As measured, PbTe (Fm-3m) has a cohesive energy of 465 kJ/mol, or 2.41 eV per atom (heats of formation). At the diffusion Monte Carlo on cohesion (with LDA's fixed nodes) level, rock-salt PbTe shows an E$_{coh}$ (DMC) of 3.25 eV atom⁻¹.